Computed values

- tetragonal AuPt₉Hf₂ (space group No. 123): r²SCAN 5d-projected local density of states at the Fermi level per eV per hafnium atom 0.20, 5d-projected local density of states at the Fermi level per eV per platinum atom 0.69, 5d-projected local density of states at the Fermi level per eV per gold atom 0.28
- V5W2Cr (space group I4/mmm): r²SCAN 3d-projected local density of states at the Fermi level per eV per vanadium atom 1.08, 5d-projected local density of states at the Fermi level per eV per tungsten atom 0.44, 3d-projected local density of states at the Fermi level per eV per chromium atom 1.05
- Ca2PdZn4Si3 (space group P-4m2): r²SCAN 3d-projected local density of states at the Fermi level per eV per calcium atom 0.37, 4d-projected local density of states at the Fermi level per eV per palladium atom 0.18, 3d-projected local density of states at the Fermi level per eV per zinc atom 0.011, 3p-projected local density of states at the Fermi level per eV per silicon atom 0.28
- hexagonal SnZr₄N₂S (space group No. 187): r²SCAN 4d-projected local density of states at the Fermi level per eV per zirconium atom 0.84, 5s-projected local density of states at the Fermi level per eV per tin atom 0.030, 5p-projected local density of states at the Fermi level per eV per tin atom 0.25, 2p-projected local density of states at the Fermi level per eV per nitrogen atom 0.084, 3p-projected local density of states at the Fermi level per eV per sulfur atom 0.067
- monoclinic NiLa₃Si₃ (space group No. 12): r²SCAN 5d-projected local density of states at the Fermi level per eV per lanthanum atom 0.53, 4f-projected local density of states at the Fermi level per eV per lanthanum atom 0.061, 3d-projected local density of states at the Fermi level per eV per nickel atom 0.41, 3p-projected local density of states at the Fermi level per eV per silicon atom 0.20
- ScPtZn (space group Cmcm): r²SCAN 3d-projected local density of states at the Fermi level per eV per scandium atom 0.64, 5d-projected local density of states at the Fermi level per eV per platinum atom 0.10, 3d-projected local density of states at the Fermi level per eV per zinc atom 0.008
- orthorhombic Al₅Co₂Y (space group No. 71): r²SCAN 4d-projected local density of states at the Fermi level per eV per yttrium atom 0.48, 3d-projected local density of states at the Fermi level per eV per cobalt atom 0.98, 3p-projected local density of states at the Fermi level per eV per aluminum atom 0.30
- tetragonal MoNb₂ (space group No. 139): r²SCAN 4d-projected local density of states at the Fermi level per eV per niobium atom 0.71, 4d-projected local density of states at the Fermi level per eV per molybdenum atom 0.71